Computed values

Ni3Al [Pm-3m], interstitial I, another low site, I takes a site of Al and pushes that atom out, I next to 11 Ni, one Al atom moved from its own site to a site of Ni, host Ni displaced off the lattice sites, 0.32 Å from the nearest ideal Al site; RPBE on rescaled r2SCAN geometries (remark: not checked against measurements; run without spin, though r2SCAN would give the crystal moments; the lowest interstitial has a host atom off its site, which may take a high barrier to reach; the small cell strains the interstitial, raising its energy); relative energy (above r2SCAN's most stable site, which has I next to 12 Ni, one Al atom moved from its own site to a site of Ni, host Ni displaced off the lattice sites; without zero-point energy): 0.01 eV
CMo₂ [Pbcn, no. 60], O at an interstitial site, another low-energy site, O with 6 Mo and 2 C neighbors, 2.04 Å from the nearest ideal Mo lattice position; r2SCAN+rVV10 on rescaled r2SCAN geometries (remark: not checked against measurements; the lowest interstitial has a host atom off its site, which may take a high barrier to reach); relative energy (above r2SCAN's most stable site, which has O next to 4 Mo, host C displaced off the lattice sites; without zero-point energy): 0.09 eV